Simulation summary

Q: What does HSE06 with spin-orbit coupling give for Sb2AsS2 [C2/m]?
A: The calculated band gap is 0.59 eV.